Compound	Symmetry	Theory	Remark	Energy of formation [eV per atom]
C14N2H6TeSe	P1	HSE06+D3(BJ)	doubtful: the cell isn't fully relaxed	0.15